Formula & System & Theory & Length of the Ta–O bond to the leaving group [angstrom] \\
\hline
the second intermediate in the aqueous cleavage of the Ta-O bond of TaO(OH)2-OTaO(OH)2 (a cluster model of Ta2O5) by HF2⁻ & 1 further explicit water, etchant at 1 mol/L, a path on which the metal first binds the new group; at this point: with the bond whole and a new group other than water on the metal & B3LYP-D4/C-PCM & 1.890 \\